Relaxed structures from a DFT study of the gas-phase oxygen transfer Rh(MeCp) + N2O → RhO(MeCp) + N2

They can include metastable forms and fragments. Learned potentials proposed many of the starting structures.

A free molecule (6 C, 7 H, 1 O and 1 Rh atoms, singlet), relaxed in ωB97X-D3(BJ):
15
pbc="F F F"
Rh -0.234 0.018 1.573
C -1.533 0.061 -1.363
H -2.099 0.979 -1.152
H -1.285 0.045 -2.437
H -2.178 -0.8 -1.144
C -0.279 0.009 -0.544
C 0.407 -1.173 -0.094
H 0.067 -2.197 -0.245
C 1.607 -0.777 0.574
H 2.311 -1.447 1.066
C 1.67 0.634 0.569
H 2.431 1.243 1.055
C 0.51 1.13 -0.104
H 0.262 2.179 -0.265
O -1.657 0.098 2.513

The products' complex (6 C, 7 H, 2 N, 1 O and 1 Rh atoms, triplet), relaxed in ωB97X-D3(BJ):
17
pbc="F F F"
Rh -0.249 -1.169 0.263
C 0.954 1.576 1.494
H 0.254 1.541 2.341
H 1.88 1.068 1.799
H 1.191 2.631 1.282
C 0.36 0.917 0.283
C -1.034 0.93 -0.089
H -1.846 1.353 0.502
C -1.156 0.232 -1.314
H -2.086 0.022 -1.841
C 0.158 -0.146 -1.753
H 0.39 -0.691 -2.668
C 1.097 0.314 -0.8
H 2.179 0.191 -0.841
N -0.944 -3.045 -0.169
N -1.32 -4.04 -0.42
O 0.172 -1.682 1.93

The reactants' complex (6 C, 7 H, 2 N, 1 O and 1 Rh atoms, triplet), relaxed in ωB97X-D3(BJ):
17
pbc="F F F"
Rh -0.222 -0.134 1.15
C -0.477 -1.523 -1.888
H -1.499 -1.155 -2.059
H -0.544 -2.533 -1.457
H 0.018 -1.61 -2.871
C 0.29 -0.598 -0.987
C 1.376 -0.962 -0.123
H 1.777 -1.968 0.001
C 1.893 0.234 0.475
H 2.737 0.294 1.162
C 1.129 1.333 -0.013
H 1.274 2.38 0.252
C 0.142 0.822 -0.909
H -0.595 1.41 -1.457
N -1.656 0.735 2.333
N -2.417 1.325 2.898
O -3.224 1.95 3.495
